| formula | symmetry | case | functional | remark | result | experimental value |
|---|---|---|---|---|---|---|
| Mo3TiTe8 | Pm, #6 | bismuth dopant on a tellurium site (site 3 of 8), 12.5% Bi | r2SCAN+D3(BJ) | - | electronic density of states near the Fermi level (within about 0.4 eV) 0.511 states/eV per atom | - |
| Co6MgSi2Ge4 | P-6m2, #187 | - | LDA | - | electronic density of states near the Fermi level (within about 0.4 eV) 0.540 states/eV per atom | - |
| CGe4Si7 | Cm, #8 | - | r²SCAN | - | electronic density of states near the Fermi level (within about 0.4 eV) 0.074 states/eV per atom | - |
| Bi2V3 | R-3m, #166 | - | r²SCAN | - | electronic density of states near the Fermi level (within about 0.4 eV) 0.832 states/eV per atom | - |
| Mo2Zr2S7Br | Cm, #8 | far pair | vdW-DF-C09 | doubtful | electronic density of states near the Fermi level (within about 0.4 eV) 0.365 states/eV per atom | - |
| CaCuP | P63/mmc | neutral Ca vacancy, 24-atom cell | LAK | - | electronic density of states near the Fermi level (within about 0.4 eV) 0.189 states/eV per atom | - |
| GaInAsSb | R3m, #160 | - | r²SCAN | - | electronic density of states near the Fermi level (within about 0.4 eV) 0.073 states/eV per atom | - |
| CuCo | P-6m2, #187 | - | WC | - | electronic density of states near the Fermi level (within about 0.4 eV) 1.013 states/eV per atom; spin polarisation of the electronic states near the Fermi level -60.86 %; largest local magnetic moment (spin contribution) 1.508 μB | - |
| Hf5CN4 | R-3m, #166 | neutral hafnium vacancy defect (site 1 of 3), 30-atom cell | LDA | doubtful | electronic density of states near the Fermi level (within about 0.4 eV) 0.218 states/eV per atom | - |
| HfTaB2 | P4/mmm | Si substituting for B (next to 4 Hf and 2 Ta), 1 in 16 | r²SCAN | - | electronic density of states near the Fermi level (within about 0.4 eV) 0.310 states/eV per atom | - |
| cubic niobium-tin | - | - | WC | doubtful | electronic density of states near the Fermi level (within about 0.4 eV) 1.055 states/eV per atom | - |
| Hf4S2Se3Te3 | P3m1, #156 | - | PBE+D3(BJ) | - | electronic density of states near the Fermi level (within about 0.4 eV) 0.215 states/eV per atom | - |
| HfTiCN | R3m, #160 | neutral titanium vacancy defect, 28-atom cell | r²SCAN | - | electronic density of states near the Fermi level (within about 0.4 eV) 0.189 states/eV per atom | - |
| NbTaN | P31m, #157 | - | GGA-PBEsol | - | electronic density of states near the Fermi level (within about 0.4 eV) 0.396 states/eV per atom | - |
| RuVSr3O7 | I4mm, #107 | neutral vanadium self-interstitial, 24-atom cell | r²SCAN | - | electronic density of states near the Fermi level (within about 0.4 eV) 0.385 states/eV per atom; spin polarisation of the electronic states near the Fermi level 49.19 %; net spin magnetization integrated over the cell 6.824 μB; largest local magnetic moment (spin contribution) 1.650 μB | - |
| NbWS2Se2 | P-6m2 | neutral S interstitial, 24-atom cell | GFN1-xTB (tight binding) | doubtful: the cells may differ in a second way, such as a distortion that only some of them made, so their differences needn't come from the stated change | electronic density of states near the Fermi level (within about 0.4 eV) 0.284 states/eV per atom | - |
| SnZrSe4 | Imma, #74 | - | GGA-PBEsol | - | electronic density of states near the Fermi level (within about 0.4 eV) 0.290 states/eV per atom | - |
| TaHfCN | P1, #1 | - | r2SCAN+SOC | - | electronic density of states near the Fermi level (within about 0.4 eV) 0.236 states/eV per atom | - |
| Fe3Gd | R-3m, #166 | - | GGA-PBEsol | - | electronic density of states near the Fermi level (within about 0.4 eV) 1.218 states/eV per atom; spin polarisation of the electronic states near the Fermi level -20.86 %; largest local magnetic moment (spin contribution) 6.821 μB | - |
| ZrN (zirconium nitride) | P63/mmc, #194 | neutral interstitial carbon, 36-atom cell | LDA | - | electronic density of states near the Fermi level (within about 0.4 eV) 0.278 states/eV per atom | - |
| Ru3ScC | Pm-3m, #221 | hafnium dopant on a scandium site, 25% Hf | r²SCAN | - | electronic density of states near the Fermi level (within about 0.4 eV) 0.486 states/eV per atom | - |
| L12 Ni3Fe | Pm-3m, #221 | - | r²SCAN | - | electronic density of states near the Fermi level (within about 0.4 eV) 0.600 states/eV per atom; spin polarisation of the electronic states near the Fermi level -56.46 %; largest local magnetic moment (spin contribution) 3.167 μB | ordered moment 3 μB (for Fe, ordered alloy, approximate value, neutron scattering) |
| NiAs-type platinum monobismuthide | - | neutral antisite platinum on the bismuth sublattice, 32-atom cell | LDA | - | electronic density of states near the Fermi level (within about 0.4 eV) 0.468 states/eV per atom | - |
| CrWO4 | P-421m, #113 | - | GGA-PBEsol | doubtful: the average over energy may be far from the value at the Fermi level itself, and can even change the other way | electronic density of states near the Fermi level (within about 0.4 eV) 0.174 states/eV per atom | - |